Simulation summary

r2SCAN-D4//ωB97X-D3(BJ) predicts that the gas-phase formation of Al(HCOO)(CH3)2 and H2 from AlH(CH3)2 and HCOOH by protonolysis (remark: the same calculation in ωB97M-V missed its lab check on activation energies; part of the path wasn't followed, so the barrier may be higher) has an activation enthalpy at 298 K relative to the separated reactants on the singlet surface of -129.4 kJ mol⁻¹.
PBE0-D3(BJ) predicts that the gas-phase reaction SiMe2(OMe)2 + H2O → SiMe(OH)(OMe)2 + CH4 (remark: not checked against measurements; the barrier from the reactants' complex may be much higher) has an apparent enthalpy barrier of the single step at 298 K, relative to infinitely separated reactants of 163.3 kJ mol⁻¹ and a S(TS) − ΣS(separated reactants) at 298 K and 1 bar, one step of -171 J/(mol K).